According to r2SCAN+rVV10, the (0 0 1) Pr(HPO₃)(H₂PO₂)·2H₂O surface (space group P2₁2₁2₁) (outermost layer H, subsurface H and H, from the bulk band edges) (remark: 4f levels left out) has a VBM depth below vacuum of 6.54 eV.

At the r2SCAN+rVV10 level, the (100) surface of La2OSe2 (space group Pnma) (ending in Se over La, from the bulk band edges) shows a VBM depth below vacuum of 4.75 eV.

According to r²SCAN, the (110) surface of Cu2CdGeSe3S (space group Cm) (ending in half a plane of Cd over Se, from the bulk band edges) has a VBM depth below vacuum of 4.82 eV.

At the HSE06 level, the (0 2 1) SrFe₂OS₂ surface (space group Pmmn) (outermost layer S, subsurface FeO, S and Fe, from the bulk band edges) shows a VBM depth below vacuum of 5.46 eV.

At the HSE06 level, the (1 0 0) Ge₄SiS₆ surface (space group Cc) (outermost layer GeS, subsurface S, from the bulk band edges) shows a VBM depth below vacuum of 5.86 eV.

According to r²SCAN, the (10-11) In₆TeO₁₂ surface (space group R-3) (outermost layer InO₂, subsurface In, from the bulk band edges) has a VBM depth below vacuum of 7.32 eV.

According to HSE06, the (0 1 0) perovskite BaZrS₃ surface (space group Pnma) (outermost layer BaS, subsurface S, from the bulk band edges) has a VBM depth below vacuum of 4.56 eV.

At the HSE06 level, the (001) surface of SiS2 (space group P21/c) (ending in 2 S over S, from the bulk band edges) shows a VBM depth below vacuum of 7.10 eV.

According to r²SCAN, the (1 0 -1) BiSc₃S₆ surface (space group P2₁/m) (outermost layer S, subsurface Sc, from the bulk band edges) has a VBM depth below vacuum of 5.99 eV.

At the r²SCAN level, the (0001) surface of YNb3S6 (space group P63/mcm) (ending in half a plane of Y over 3 S, from the bulk band edges) shows a VBM depth below vacuum of 2.29 eV.

According to r2SCAN+rVV10, the (-1 1 1) Hg₂(H₄TeO₆)(H₆TeO₆)·2H₂O surface (space group P-1) (outermost layer H, subsurface H, O and H₂O₂, from the bulk band edges) has a VBM depth below vacuum of 6.96 eV.

At the HSE06 level, the (110) surface of CsAgO (space group I4/mmm) (ending in 2 Cs over AgO2, from the bulk band edges) shows a VBM depth below vacuum of 3.70 eV.

According to r²SCAN, the (0 0 1) Sc₂GeS₄ surface (space group Pnma) (outermost layer Ge, subsurface S and S, from the bulk band edges) has a VBM depth below vacuum of 5.30 eV.

According to r²SCAN, the (011) surface of CdAsP (space group I212121) (ending in half a plane of Cd over As, from the bulk band edges) has a VBM depth below vacuum of 4.25 eV.

At the r2SCAN+U level, the (1 0 1) ZrVO₄ surface (space group I4₁/a) (outermost layer ZrO, subsurface O, from the bulk band edges) shows a VBM depth below vacuum of 4.00 eV.

At the r²SCAN level, the (0 1 0) LaSi₃N₅ surface (space group P2₁2₁2₁) (outermost layer N, subsurface Si, from the bulk band edges) shows a VBM depth below vacuum of 5.38 eV.